{"formula": "rhombohedral RuCuBi2O6", "sg": "R3, #146", "case": "at 4 gigapascals", "xc": "PET-OMat-S (machine-learned potential)", "remark": "not the ground state", "lowest optical phonon frequency at Γ (imaginary shown as negative) [cm-1]": 62.25}